First-principles data

Ta substituting for Ti in Ti3Pd (Pm-3n) (1 in 24) was studied in r2SCAN+SOC, where its electronic density of states near the Fermi level (within about 0.4 eV) equals 1.194 states/eV per atom.
Within MGGAC, Si substituting for N (site 2 of 4) in AlB2N2P (P3m1) (25% Si) is found to have an electronic density of states near the Fermi level (within about 0.4 eV) of 0.104 states/eV per atom.
Within DFT (PBEsol), neutral In on the Au site (In(Au)) in trigonal AuCuIn2Sn4 (P3m1, no. 156) (32 atoms per supercell) (remark: doubtful: the cell, or its vacuum, may be too small for this result) is found to have an electronic density of states near the Fermi level (within about 0.4 eV) of 0.434 states/eV per atom.
Within r2SCAN+SOC, orthorhombic BaCu2P2 (Cmme, no. 67) is found to have an electronic density of states near the Fermi level (within about 0.4 eV) of 0.352 states/eV per atom.
Within DFT (r2SCAN), Ga5N2Sb3 (Cm) is found to have an electronic density of states near the Fermi level (within about 0.4 eV) of 0.129 states/eV per atom.
Within DFT (PBEsol), an As dopant on a Si site (As(Si)) in orthorhombic Ba2Ga3Si (Fmmm, no. 69) (1 in every 4 substituted) is found to have an electronic density of states near the Fermi level (within about 0.4 eV) of 0.482 states/eV per atom.
hexagonal Ta2WVS8 (P-6m2, no. 187) was studied in r2SCAN+rVV10 (remark: doubtful), where its electronic density of states near the Fermi level (within about 0.4 eV) equals 0.329 states/eV per atom.
Within DFT (r2SCAN), W substituting for Pt in Pt2Al3 (P-3m1) (1 in 18) is found to have an electronic density of states near the Fermi level (within about 0.4 eV) of 0.281 states/eV per atom.
Within SOGGA, a Pt dopant on a Ni site (Pt(Ni)) (site 2 of 3) in tetragonal MnFe5Ni6 (P4/mmm, no. 123) (8.33% Pt substitution) is found to have an electronic density of states near the Fermi level (within about 0.4 eV) of 0.933 states/eV per atom, a spin polarization near E_F of -8.23 %, a net spin magnetization integrated over the cell of 35.66 μB and a maximum spin magnetic moment on a single atom of 2.589 μB.
Within GAM, a neutral Mg monovacancy (V(Mg)) (12-fold site) in hexagonal CaMg6Cu6 (P6/mmm, no. 191) (39 atoms per supercell) is found to have an electronic density of states near the Fermi level (within about 0.4 eV) of 0.401 states/eV per atom.
Within hybrid DFT (HSE06), a Ga dopant on a Nb site (Ga(Nb)) in hexagonal NbB2 (12.5% Ga substitution) is found to have an electronic density of states near the Fermi level (within about 0.4 eV) of 0.304 states/eV per atom.
Within DFT (PBEsol), a Cu dopant on a Fe site (Cu(Fe)) (site 2 of 5) in orthorhombic Fe7CoB4 (Amm2, no. 38) (1 in every 21 substituted) is found to have an electronic density of states near the Fermi level (within about 0.4 eV) of 0.840 states/eV per atom, a spin polarization near E_F of -13.27 %, a net spin magnetization integrated over the cell of 35.86 μB and a maximum spin magnetic moment on a single atom of 1.881 μB.